Calculated properties

Calculations on the aqueous cleavage of the Si-O bond of Si(OSiH3)F2-OSiH3 (a cluster model of SiO2) by HF (2 further explicit waters, etchant at 1 mol/L, associative path) with ωB97M-V/SMD//B3LYP-D4 (remark: this method missed its lab check) yield a log10 of the Eyring rate per bond in s⁻¹ (25 °C, 1 mol/L of etchant) of 5.7 and a log10 of the second-order Eyring rate constant per bond in L mol⁻¹ s⁻¹ (25 °C, dilute limit) of 5.7. Calculations on the reaction Ir(Me-amd)(CO)2* → Ir(CO)2* + Me-amd* on Ir(111) precovered with 15.5 Zn per nm² (1.61 nm² cell, Me-amd: N,N'-dimethylacetamidinate) with optB88-vdW//rev-vdW-DF2 (remark: the same calculation in rev-vdW-DF2 missed its lab check on clean surfaces' barriers; DFT didn't follow the whole path) yield an activation barrier from the adsorbed reactant of 0.38 eV, an energy of the transition state relative to the gas-phase reactant of -1.04 eV and an energy of the transition state less that on the clean surface, both relative to the gas of 1.99 eV. Calculations on an O atom (bonded to 3 In and 1 Ga; 3.28 Å from the defect) at interstitial H (charge -1; as H on metal; nearest metals In at 1.8 Å, In at 2.1 Å, In at 2.8 Å, Ga at 3.1 Å and In at 3.2 Å) in non-crystalline In–Ga–Zn oxide with [In]:[Ga]:[Zn] = 2:1:1 with r2SCAN (remark: such values missed their lab check; a learned potential made the glass; usually not the lowest form at this charge) yield a quadrupole coupling C_Q of ¹⁷O of 2.49 MHz and a field-gradient asymmetry η of 0.24. Calculations on B on C's site next to B on C's site in 4H-SiC in P63mc (4H polytype, charge 0, on the C site with 4 Si at 1.89 Å) with r2SCAN (remark: such values missed their lab check) yield an initial-state C 1s binding-energy shift from the perfect crystal (mean over 2 atoms 2.7 Å from the defect's centre) of -0.21 eV, an initial-state C 1s binding-energy shift from the perfect crystal (mean over 2 atoms 3.5 Å from the defect's centre) of -0.10 eV, an initial-state C 1s binding-energy shift from the perfect crystal (one atom 4.0 Å from the defect's centre) of -0.05 eV, an initial-state C 1s binding-energy shift from the perfect crystal (mean over 2 atoms 4.1 Å from the defect's centre) of -0.08 eV and an initial-state C 1s binding-energy shift from the perfect crystal (mean over 2 atoms 4.6 Å from the defect's centre) of 0.29 eV. Calculations on interstitial Sn in amorphous La2O3 (q = +2, mean over supercells) with PBEsol on r2SCAN geometries (remark: not checked against measurements; a learned potential made the glass; a saddle is unconfirmed; a lower path may be missing; the glass settles at the lowest site, which raises the barrier) yield a barrier to migrate 10 Å from its lowest site of 4.58 eV. With PBEsol, we obtain for Mn at the coincidence interface of Mo(110) with Ru(0001) (one solute atom per 1.05 nm², matched at 15:16 surface cells, rotated by 24.7°, Ru strained by 3% and 0.9%) (remark: not checked against measurements; an idealized interface, with no sites tried inside the Ru) a segregation energy from a substitutional site in bulk Mo (negative if bound) (most stable site) of -0.27 eV. Calculations on a substitutional Au atom next to a substitutional Bi atom in Si (charge +1, spin 3/2, about C3v symmetry, nucleus: Bi with 3 Si at 2.62 Å and 1 Au at 2.75 Å, part of the defect, 2.75 Å from the atom with the most spin) with r2SCAN on HSE06 geometries (remark: the ground state is unsure; the isotropic part lacks core polarization) yield an isotropic ²⁰⁹Bi hyperfine coupling a of 641 MHz and an axial ²⁰⁹Bi hyperfine coupling b (A∥ = a + 2b) of 75.5 MHz. With r2SCAN, we obtain for an O atom (bonded to 2 Ga and 2 Zn; 3.46 Å from the defect) at interstitial H (charge -1; as H on metal; nearest metals Ga at 1.6 Å, Ga at 2.0 Å, Ga at 2.5 Å, Ga at 3.1 Å and Zn at 3.4 Å) in Ga-Zn-O in the amorphous phase (Ga:Zn at. ratio 2:1) (remark: such values missed their lab check; a learned potential made the glass; usually not the lowest form at this charge) a quadrupole coupling C_Q of ¹⁷O of -3.81 MHz and a field-gradient asymmetry η of 0.35. Calculations on an F atom (bonded to 3 Rh of the surface) of the adsorbed product of the step WF6 → WF5* + F* on bare Rh(111) (coverage 1.01 per nm²) with PBEsol ΔSCF on r2SCAN+rVV10 geometries (remark: its lab check passed, but had no case like this; the product may have lower forms) yield a core-level F 1s binding energy (from the Fermi level, calibrated to one measured line) of 682.78 eV. Calculations on the reaction 10/3 ZrAl3(s) + ZrF4(g) → 13/3 ZrAl2(s) + 4/3 AlF3(s) with r2SCAN+rVV10//rev-vdW-DF2 (remark: this method missed its lab check, putting depositions too far uphill) yield an electronic reaction energy of -3.92 eV, a reaction free energy with each gas at 1 bar (200 °C) of -2.67 eV, a reaction free energy with each gas at 1 bar (300 °C) of -2.43 eV and a reaction free energy with each gas at 1 bar (400 °C) of -2.20 eV. With r2SCAN+rVV10, we obtain for Hf0.5Zr0.5O2 in the polar orthorhombic phase (space group Pca2_1, No. 29) with uncompensated V_O on 1.56% of O sites ((111) film, 0% biaxial strain, Hf16Zr16O63 SQS cell, homogeneous polarization switching via the tetragonal phase) a volume per cation site (at the transition state) of 33.50 Å³ and a calculated band gap (at the transition state) of 1.65 eV. With ωB97X-D3(BJ), we obtain for the gas-phase oxidative addition RhCp(CO) + GeH4 → RhH(GeH3)Cp(CO) a Hirshfeld charge on the Rh in the product of 0.24 e. With r2SCAN+rVV10, we obtain for a C atom (bonded to 3 H and C) of intact adsorbed Pt(MeCp)Me3 on amorphous Al2O3 with 7.2 F per nm² (coverage 0.90 per nm²) (remark: one small patch, and a learned potential made the glass; the surface is metastable, as it has a lower form) a bond length C-H of 1.09 Å, a bond length C-C of 1.49 Å and a height above the adsorbate-free surface's top heavy atom of 0.9 Å. Calculations on the gas-phase dissociation MnCp(C2H4)(CO)2 → MnCp(CO)2 + C2H4 with r2SCAN-D4//ωB97X-D3(BJ) (remark: not checked against measurements; the double hybrid and the other functionals disagree; a ground state's spin is unsure) yield a bond dissociation energy at 0 K of 1.47 eV. With PBEsol at r2SCAN's lattice, we obtain for Si replacing Zr next to Ta replacing Zr in m-ZrO2 (charge +1, C1 symmetry, local vibrational mode: the 2nd highest of 2, mainly a stretch of O-Si) (remark: its lab check passed, but had no case like this) a harmonic wavenumber of 837 cm-1. Calculations on Sc-doped antipolar orthorhombic Pbca Hf0.5Zr0.5O2 with 12.5% Sc on the cation sites and 3.12% charge-compensating O vacancies on the O sites (0% biaxial strain relative to the polar phase's (111) plane, lowest-energy orientation for this phase, one Hf14Zr14Sc4O62 SQS cell) with r2SCAN+rVV10 (remark: not checked against measurements) yield a calculated band gap (counting any defect levels) of 4.17 eV.